Within DFT-r2SCAN, a Zn atom (bonded to 4 O; 3.32 Å from the defect) at an O vacancy holding one H (charge +1; as H on metal; the missing O was bonded to 1 Ga and 2 Zn; nearest metals Zn at 2.1 Å, Ga at 2.2 Å, Zn at 2.5 Å, Zn at 3.3 Å and Ga at 3.8 Å) in low-density non-crystalline InGaZnO$_4$ (mass density 5.53 g/cm³) (remark: such values missed their lab check; a learned potential made the glass; includes a lasting rearrangement of the glass) is found to have a quadrupole coupling C_Q of ⁶⁷Zn of 28.6 MHz and a field-gradient asymmetry η of 0.80.